Computed values

Formula & Symmetry & Case & Theory & Remark & Result & experiment \\
\hline
Co3Fe2Ge & P-3m1 & -3% uniaxial deformation along [0001] & PBEsol+SOC & - & net magnetic moment μ 1.66 μB per atom & - \\
ordered In0.5Ga0.5Bi & P3m1 & - & DFT-PBEsol & - & density of states within about 0.2 eV of the Fermi energy 0.100 states/eV per atom; shear modulus (VRH average) 16.66 GPa; aggregate Young's modulus Y (VRH) 43.65 GPa; elastic stiffness constant C11 60.70 GPa; elastic stiffness constant C12 29.37 GPa; elastic stiffness constant C13 22.41 GPa & - \\
beta-tungstia & Pbcn & -1% uniaxial deformation along [100] & DFT-HSE06 & - & length of lattice vector a 7.493 Å; unit-cell edge length b 7.769 Å; lattice parameter c 7.618 Å; mass density 6.945 g cm⁻³; average nearest-neighbor distance 1.775 Å; shortest W–neighbor distance in the first coordination shell 1.751 Å & unstrained WO3 (rhombic, Pbcn): density 7.16 g/cm³ \\
NaKSe & P4/nmm & - & DFT-PBEsol & - & static ε_r 9.0 & - \\
HfTi2AlC4 & Pmmm & - & DFT-PBEsol & - & density of states within about 0.2 eV of the Fermi energy 0.364 states/eV per atom; shear modulus (VRH average) 132.4 GPa; aggregate Young's modulus Y (VRH) 335.0 GPa; Poisson's ratio ν_H in the Hill approximation 0.265; v_L (polycrystal) 7.743 km s⁻¹; v_t (polycrystal) 4.379 km s⁻¹ & - \\
MnV2O4 & Fd-3m & on the lattice of ZnV2O4 & DFT-PBEsol & - & lowest ω_opt(Γ) (< 0 if imaginary) -159.2 cm^-1 & - \\
In3AsS3 & Cm & - & DFT-PBEsol & doubtful: the gap is so narrow that the bands may be inverted & electron effective mass 0.09 m_0 & - \\
AlNiGe & F-43m & under uniaxial strain of +2.4% in the [110] direction, other dimensions fixed & DFT-r2SCAN & without LO-TO splitting & highest-frequency Γ mode without LO–TO splitting 285 cm^-1 & - \\